Simulation summary

Ge4H11NO2Te in Pmn21 was studied in r2SCAN+D3(BJ), where its density equals 2.777 g/cm3, its mean distance to the closest neighbouring atom equals 1.535 Å, its lattice parameter a equals 8.233 Å, its b equals 10.81 Å, its c-axis length equals 6.387 Å and its ⟨dNN⟩ (Ge site, 3-fold coordination) equals 1.745 Å.